## Ba4PbAt4, (001) film, about 11 Å thick (on the ordered crystal's own axes), with Cl for the outermost At
TASK results
electron affinity χ: 0.3 eV

## SnGeBi₄Te₈, sheet
HSE06 results
electron affinity χ: 4.2 eV

## AuBiO2, (001) film, about 12 Å thick (on the ordered crystal's own axes), with Sb for the outermost Bi
r2SCAN results
electron affinity χ: 3.7 eV

## K₂CuVSe₄ (100) surface (space group No. 70), 5.5 Å thick film
HSE06 results
electron affinity χ: 3.2 eV

## Mg₂Sc₂MnS₆ (110) surface (space group No. 12), 15.7 Å thick film
HSE06 results
electron affinity χ: 3.6 eV

## Ga₄AlP₃Sb₂ (010) surface (space group No. 8), 4.0 Å thick film
optPBE-vdW results
electron affinity χ: 3.8 eV

## SrZrSe₃ (strontium zirconium selenide) (space group No. 62), (010) surface plane, 7.9 Å thick film
vdW-DF-cx results
electron affinity χ: 3.8 eV

## Sc₂Te₃ (scandium sesquitelluride) (space group No. 167), (101̄1) surface plane, 8.9 Å thick film
LDA results
electron affinity χ: 4.6 eV

## MgAg₂GeS₄ (100) surface (space group No. 82), 11.3 Å thick film
LDA results
electron affinity χ: 5.0 eV

## Li₃LaAs₂ (101̄0) surface (space group No. 164), 18.7 Å thick film
AM05 results
electron affinity χ: 3.4 eV

## Al4NP3 (space group R3m), (11-20) surface, 9.2 Å film
HSE06 results
electron affinity χ: 4.2 eV

## NaGdSe2 (space group R-3m), (11-20) surface, 4.1 Å film
HSE06 results
electron affinity χ: 2.5 eV

## ZrSn₂S₅Se (space group No. 8), sheet, number of layers: 2
r2SCAN results
electron affinity χ: 5.6 eV

## kermesite (antimony oxysulfide), sheet, number of layers: 2
r2SCAN results
electron affinity χ: 3.6 eV

## B₂PSb (112̄0) surface (space group No. 160), 10.4 Å thick film
HSE06 results
electron affinity χ: 4.4 eV

## Ca₃Zn₂As₄ (010) surface (space group No. 12), 4.1 Å thick film
HSE06 results
electron affinity χ: 2.8 eV

## Ag₂HgGeS₃Te (010) surface (space group No. 8), 4.0 Å thick film
HSE06 results
electron affinity χ: 3.7 eV

## BaIn2Te4 (space group I422), (100) surface, 8.5 Å film
HISS results
electron affinity χ: 3.8 eV

## BaPdO₃ (112̄0) surface (space group No. 186), 5.7 Å thick film
r2SCAN+rVV10 results
electron affinity χ: 3.2 eV

## AgZnPO₄ (silver zinc phosphate) (space group No. 82), (100) surface plane, 5.1 Å thick film
HSE06 results
electron affinity χ: 3.9 eV

## LiLuTe₂ (112̄0) surface (space group No. 166), 10.5 Å thick film
HSE06 results
electron affinity χ: 3.4 eV

## pyrite-type GeN₂ (001) surface (space group No. 205), 11.7 Å thick film
r2SCAN results
electron affinity χ: 3.6 eV

## KCNS (space group Pbcm), (010) surface, 16.4 Å film
r2SCAN results
electron affinity χ: 1.6 eV

## LiC2HO2 (space group P-1), (010) surface, 9.4 Å film
HISS results
electron affinity χ: 2.5 eV

## RbHS (rubidium hydrogen sulfide) (space group No. 63), (100) surface plane, 7.3 Å thick film
MS1 results
electron affinity χ: 0.9 eV

## Rb₂CrCl₄ (dirubidium tetrachlorochromate) (space group No. 139), (100) surface plane, 5.0 Å thick film
HSE12s results
electron affinity χ: 2.4 eV

## Cd₃ZnS₂Te₂ (112̄0) surface (space group No. 156), 6.4 Å thick film
PBEsol results
electron affinity χ: 3.8 eV

## β-RbCuC₂ (110) surface, 12.6 Å thick film
r2SCAN results
electron affinity χ: 2.5 eV

## RbAlPH (112̄0) surface (space group No. 186), 5.9 Å thick film
r2SCAN results
electron affinity χ: 2.3 eV

## CaCuAs (space group I41md), (110) surface, 4.3 Å film
LDA results
electron affinity χ: 3.8 eV

## zinc-blende InP (space group F-43m), (110) surface, 14.5 Å film
HSE06 results
electron affinity χ: 3.9 eV
measured: electron affinity = 4.38 eV (single crystal, (110) face, photoelectric threshold minus gap)

## Cd₅S₂Se₃ (100) surface (space group No. 5), 18.9 Å thick film
LDA results
electron affinity χ: 5.3 eV